Crystal  Space group  Case  Functional  Remark  Result
Sc6PTe3Se2  C2/m, no. 12  -  HISS  -  average DOS within approximately ±0.4 eV of the Fermi level 0.338 states/eV per atom
Ir4CoAl5(110) surface  P4/mmm, no. 123  4.2-Å-thick slab  HSE06  -  net spin moment 0.14 μ_B/atom
MnFe7(100) surface  I4/mmm, no. 139  7.9-Å-thick slab  vdW-DF2  -  work function Φ 4.67 eV
AgTeI  C2/m, no. 12  -  HSE06  -  computed Eg 1.19 eV
Ni8Sb  I4/mmm  -  PBEsol  -  average DOS within approximately ±0.2 eV of the Fermi level 1.417 states/eV per atom; degree of spin polarisation around EF -41.65 %; largest local spin magnetic moment μ_spin 0.298 Bohr magnetons
Mg4PdAg2  R-3m  neutral Mg vacancy (7-fold site), 28-atom cell, from the pure elements  r2SCAN  -  energy of formation 1.74 eV
Cs2I3BrF2  I4mm, no. 107  -  LDA  -  hole eff. mass (directional harmonic avg.) 1.254 m_e; ΔE_mix vs. P4/mmm CsI2F and P4/mmm CsBr2F -12.36 meV/atom
CrPO4F  C2/c, no. 15  nitrogen at the oxygen position (site 1 of 2), sublattice concentration 1/16  HSE06  -  computed energy separation between the highest filled and lowest empty states 1.524 eV; total magnetic moment per cell 7 Bohr magnetons; largest local spin magnetic moment μ_spin 2.154 Bohr magnetons
CdCuBi4S8  C2/m  -  MACE-MPA-0 (machine-learned potential)  -  V/N 24.5 Å³ per atom
SrPd2Sb  Pnma  (001) surface, 9.5 Å film  LDA  doubtful: it includes the strain energy of another functional's geometry  surface energy 1.19 J/m^2
MgNb2Rh3(110) surface  P4/mmm, no. 123  6.2-Å-thick slab  r2SCAN  -  work function Φ 4.50 eV
HfZrBi(110) surface  I4mm, no. 107  10.6-Å-thick slab  r²SCAN+SOC  doubtful: it includes the strain energy of another functional's geometry  surface energy 1.26 J/m^2
La3Pd2CuAl3  P-62m, no. 189  -  OFR2  -  average DOS within approximately ±0.2 eV of the Fermi level 0.574 states/eV per atom
CaScPt2Ga2  P-3m1, no. 164  -  r²SCAN+SOC  -  average DOS within approximately ±0.2 eV of the Fermi level 0.496 states/eV per atom
InSn5O3F3Br3  P1, no. 1  two solute atoms far from each other  HSE06  -  computed widest DOS gap near the Fermi level EF 2.270 eV; computed energy separation between the highest filled and lowest empty states 2.270 eV
Ti2Co  I4/mcm  -  r2SCAN  -  average DOS within approximately ±0.4 eV of the Fermi level 1.183 states/eV per atom
NbAuAl  I4mm, no. 107  -  r²SCAN+SOC  -  heat of formation -0.36 eV per atom
AgInBi(001) surface  Immm, no. 71  11.7-Å-thick slab  PBEsol  -  work function Φ 4.30 eV
PdGeSe4  -  neutral germanium-site vacancy in a sheet, 36-atom host supercell  PBEsol  -  work function Φ 5.24 eV
Cu8Ni4InSn3  I4mm, no. 107  -  HISS  -  computed Eg 0.00 eV
Sr3Si5  P31m, no. 157  neutral silicon-site vacancy (3-fold site), 48-site supercell, μ_Si at the Si-rich limit  r²SCAN+SOC  doubtful  energy of formation 1.98 eV
TiPtSi  P63mc  neutral Pt-on-Si antisite, 36-atom cell, from the pure elements  r²SCAN+SOC  -  energy of formation 0.97 eV
Co3Cu  P4/mmm, no. 123  -  r2SCAN  -  average DOS within approximately ±0.2 eV of the Fermi level 0.605 states/eV per atom; ⟨vF⟩ 4.309 10⁵ m/s; degree of spin polarisation around EF -59.08 %; largest local spin magnetic moment μ_spin 1.844 Bohr magnetons
NaFeH3  P63/mmc  Li substituting for Fe, 1 in 6  HSE06  -  average DOS within approximately ±0.4 eV of the Fermi level 0.147 states/eV per atom; degree of spin polarisation around EF -100 %; total magnetic moment per cell 9 Bohr magnetons; largest local spin magnetic moment μ_spin 3.442 Bohr magnetons
Mg2Rh  Cmcm  (010) surface, 13.6 Å film  PBEsol  -  average DOS within approximately ±0.2 eV of the Fermi level 0.323 states/eV per atom
SrCaMgPAs  Cmc2_1, no. 36  nitrogen at the phosphorus position, sublattice concentration 1/6  M08-HX  -  computed widest DOS gap near the Fermi level EF 3.677 eV; computed energy separation between the highest filled and lowest empty states 3.677 eV
CdHg3S3Se  Amm2, no. 38  -  MS2  -  V/N 26.7 Å³ per atom
Au6CuIn2(110) surface  P4_2/mnm, no. 136  12.5-Å-thick slab  PET-OMat-S (machine-learned potential)  -  surface energy 0.71 J/m^2
Ta2IrGa3  P6_3/mmc, no. 194  neutral gallium-site vacancy, 36-atom supercell, elemental reference states  N12  doubtful: it includes the strain energy of another functional's geometry  energy of formation 1.82 eV
BaPbCl4(101) surface  P4/mmm, no. 123  4.1-Å-thick slab  PBEsol  -  electron affinity χ 3.71 eV
ZrSi2C3  Pmm2, no. 25  neutral carbon-site vacancy (site 4 of 4), 48-atom supercell, elemental reference states  LDA  doubtful: it includes the strain energy of another functional's geometry  energy of formation 2.80 eV
TiTeSe4O12  P-1, no. 2  -  HSE06  -  photon energy at which the absorption coefficient reaches 10 μm⁻¹ 4.198 eV; reflectance R at λ = 589 nm 13.49 %; refractive index n (λ = 589 nm) 2.161; k (589 nm) 0.000; refractive index n (λ = 193 nm) 2.106; k (193 nm) 0.866